First-principles data

Ba1 O2 Pt1 in Cmcm by HSE06 → magnetic moment 0.00 μB/atom
VCrC2 in P63/mmc by r2SCAN → magnetic moment 0.00 μB/atom
O3 Te1 Zn1 in Pbca by r2SCAN → magnetic moment 0.00 μB/atom
Gd1 In1 Pt2 Y1 in P4$_2$/mnm by r2SCAN → magnetic moment 1.45 μB/atom
Cs3Li3As2 in R-3m by r2SCAN → magnetic moment 0.00 μB/atom
Al3 Li1 P2 S2 in Pmc2$_1$ by r2SCAN → magnetic moment 0.00 μB/atom
KScV3O5 in R3m by r2SCAN+U (remark: the magnetic order is undecided) → magnetic moment 0.25 μB/atom
LiCo2O4 in Imma by r2SCAN+U → magnetic moment 0.00 μB/atom
CrTiO3F in Cc by PBE → magnetic moment 0.00 μB/atom
PdO2 in Pbcn by PBE → magnetic moment 0.00 μB/atom
Ag1 B2 Cu1 S4 in P222$_1$ by HSEsol → magnetic moment 0.00 μB/atom
Sc2AlGe2 in Immm by r2SCAN → magnetic moment 0.00 μB/atom
Cs2 I6 Pb1 Sn1 in Fm-3m by HSEsol → magnetic moment 0.00 μB/atom
Ba1 Cu2 O8 Pd4 in Cmmm by r2SCAN → magnetic moment 0.00 μB/atom
Ag1 Au1 Li2 S2 in C2/c by PBEsol → magnetic moment 0.00 μB/atom
ordered Rb$_{0.5}$K$_{0.5}$CuF$_3$ in I422 by r2SCAN → magnetic moment 0.00 μB/atom